First-principles data

When NbReNi2B2 (space group Pmc2_1) is calculated with GGA-PBE, the density is 10.94 g/cm^3, the energy relative to the most stable decomposition products is 38 meV/atom, the cohesive energy is 6.57 eV per atom and the D(E_F) is 0.43 per eV per atom.
When MnV2O5 (space group C2/c) is calculated with r2SCAN+U, the net magnetic moment μ is 0.88 μ_B/atom.
When Co6IrPd (space group Fm-3m) is calculated with GGA-PBE, the ΔE_f is 0.05 eV per atom.
We ran GGA-PBE on LaCoGe (space group P4/nmm) (spin polarization neglected) and found that its density is 7.20 g/cm^3, its cohesive energy is 4.92 eV per atom and its D(E_F) is 0.93 per eV per atom.